{"formula": "monoclinic HfO2", "sg": "P21/c", "case": "interstitial Ru, net spin 1 μB at charge +1 and 0 μB at charge 0", "xc": "DD-r2SCAN", "remark": "such values missed their lab check", "spectral width of the emission at T = 0 K (e⁻ capture, initial q = +1) [eV]": 0.48}
{"formula": "4H-SiC", "case": "B_i center, net spin 1 μB at charge 0 and 0 μB at charge -1", "xc": "HSE06", "remark": "one charge is never the lowest (negative U); such values missed their lab check", "emission FWHM at 0 K for hole capture in charge state -1 [eV]": 0.39}
{"formula": "Si", "case": "Hf_i center, net spin 3 μB at charge +1 and 2 μB at charge 0", "xc": "HISS", "remark": "the spin is unsure; such values missed their lab check", "spectral width of the emission at T = 0 K (e⁻ capture, initial q = +1) [eV]": 0.09, "emission FWHM at 0 K for hole capture in charge state 0 [eV]": 0.11}
{"formula": "β-Si3N4", "sg": "P6_3/m, #176", "case": "Fe_i center, net spin 2 μB at charge 0 and 3 μB at charge -1, in a metastable form at charge 0", "xc": "DD-r2SCAN", "remark": "a lower electronic state was found; such values missed their lab check", "spectral width of the emission at T = 0 K (e⁻ capture, initial q = 0) [eV]": 0.40, "emission FWHM at 0 K for hole capture in charge state -1 [eV]": 0.46}